At the rev-vdW-DF2 level, the decomposition of surface-bound SiH2Cl to surface-bound SiH2 and chlorine adatom on W(110) (remark: not checked against measurements) shows a surface reaction energy ΔE, each adsorbate in its own cell of -0.80 eV.
At the rev-vdW-DF2 on r2SCAN+rVV10 geometries level, the reaction Hf-O + H2O → Hf-OH + H-O of one molecule with one Hf-O bond in amorphous phase of HfO2 (mean over 3 typical bonds) (remark: the same calculation in r2SCAN+rVV10 missed its lab check on reaction energies; a learned potential made the glass; the search is unsure in glasses with a metal; many such bonds gave no path; at some sites the attacked bond doesn't fully break; the search may have missed a lower form; at some sites it includes a lasting rearrangement of the glass) shows an energy of the product minus that of the free molecule plus the empty glass of 0.82 eV.
According to rev-vdW-DF2//r2SCAN+rVV10, the reaction O-H* + AlCl3 → O-AlCl2* + HCl at a full inhibitor layer of (dimethylamino)trimethylsilane (bound by SiMe3(NMe2) + H* → SiC3H9* + C2H7N; 0.7 per nm²) on methylated amorphous SiO2 with 2.8 Si-CH3/nm² and 1.4 OH/nm² (model of SiOCH) (1.45 nm² cell) (remark: not checked against measurements; one patch of a glass that a learned potential made; the slab may have a lower form) has a net reaction energy with reactants and products at infinite separation of 0.65 eV.
At the r2SCAN+rVV10//rev-vdW-DF2 level, the decomposition of surface-bound CHCH2OH to surface-bound CCH2OH and hydrogen adatom on Ir(111) (remark: not checked against measurements) shows a surface reaction energy ΔE, each adsorbate in its own cell of -0.45 eV.
According to optB88-vdW//rev-vdW-DF2, the surface reaction Al(CH3O)(CH3)2_ads → Al(CH3O)(CH3)_ads + CH3_ads on Al3Ta(110), Al termination (remark: this method puts whole depositions too far uphill) has a surface reaction energy ΔE, each adsorbate in its own cell of 0.21 eV.
At the optB88-vdW//rev-vdW-DF2 level, the reaction SiCl* → Cl* + Si* on Si-terminated C49-TiSi2(021) (axes a < c < b) (remark: not checked against measurements) shows a surface reaction energy ΔE, each adsorbate in its own cell of -0.23 eV.
According to r2SCAN+rVV10//rev-vdW-DF2, the reaction Ti(N(CH3)2)2(NH)* + H* → Ti(N(CH3)2)(NH)* + HN(CH3)2* on N/Ti-terminated TiN(100) (remark: this method puts whole depositions too far uphill) has a surface reaction energy ΔE, each adsorbate in its own cell of 0.78 eV.
At the optB88-vdW//rev-vdW-DF2 level, N(CH3)2(ads) → CH3NCH2(ads) + H(ads) on Si-terminated Mo3Si(110) (remark: not checked against measurements) shows a surface reaction energy ΔE, each adsorbate in its own cell of 0.44 eV.